Computed values

compound & symmetry & system & method & remark & result \\
\hline
NbMo$_3$S$_7$Se & Pm & - & HSE06+D3(BJ) & doubtful & density of states within about 0.4 eV of the Fermi level 0.187 states/eV per atom \\
LaNiO2 & P4/mmm & Ga substituting for Ni, 1 in 8 & r2SCAN & - & lattice constant a 3.955 Å; lattice constant c 3.383 Å; mean distance from the doped site to its 4 nearest neighbours 2.020 Å; change in volume per atom 0.722 % \\
ZrTiO$_4$ & Cm & - & HSE06 & - & volume 13.3 Å³/atom \\
Cd$_6$ZnSe$_3$Te$_4$ & Cm & - & PET-OMat-S (machine-learned potential) & - & energy of formation -0.53 eV/atom \\
Mg$_4$IrPtIn$_2$ & P$\bar{6}$m2 & (11$\bar{2}$0)-oriented surface, 11.5 Å film & HSE12 & doubtful: it includes the strain energy of another functional's geometry & surface energy 1.14 J/m2 \\
YAlSi & P31m & neutral Y vacancy, 54-atom cell, from the pure elements & PBEsol & - & defect formation energy 3.14 eV \\
Au$_5$In & P4/mmm & - & r²SCAN+SOC & - & density of states within about 0.4 eV of the Fermi level 0.328 states/eV per atom \\
Sc$_7$Ga$_5$Ge$_6$O$_{30}$ & P1 & - & r2SCAN & - & mean distance from Ga to its 6 nearest neighbours 2.020 Å \\
Ti$_2$InN & R3m & (11$\bar{2}$0)-oriented surface, 7.6 Å film & PBEsol & - & work function 3.53 eV \\
MgTiCuIn & P4mm & (110)-oriented surface, 4.3 Å film & r²SCAN+rVV10 & - & work function 3.94 eV \\
SrLaPd2As2 & P-3m1 & (11-20) surface, 8.6 Å film & r2SCAN & - & density of states within about 0.2 eV of the Fermi level 0.748 states/eV per atom \\
Fe$_2$IrRh$_3$Pt$_3$ & Cm & - & TM & not the ground state & net moment 0.77 μB/atom \\
monoclinic Nb2TeSeS2 & #6 & - & rev-vdW-DF2 & doubtful: it includes the strain energy of another functional's geometry & energy of formation -0.95 eV/atom \\
Ga$_6$P$_2$As$_3$Sb & Cm & (010)-oriented surface, 6.0 Å film & HSE06 & - & theoretical smallest direct gap 1.823 eV \\
MnCoP6 & C2/m & - & PBEsol+DMFT & - & largest lasting moment of a d shell in the paramagnet 1.968 μB; largest instantaneous moment of a d shell 2.469 μB \\
orthorhombic AgInSe$_2$ & - & (010)-oriented surface, 12.8 Å film & HSE06 & - & electron affinity 4.45 eV \\